Within DFT (r2SCAN), BaSr2As2 in Pnma is found to have a formation energy of -1.3 eV/atom. Within DFT (r2SCAN), CoAgCs$_3$O$_4$ in P1 is found to have a largest atomic moment of 2.91 μB, a magnetisation of 0.00 T and a lead of parallel spins over the best other order of -1 meV per magnetic atom.